Computed values

Task: estimate the HSE06 hybrid DFT result for lanthanum bismuth oxide (La$_{2}$Bi$_{4}$O$_{9}$) (space group C2, No. 5).
Answer: theoretical band gap E$_{g}$ 2.51 eV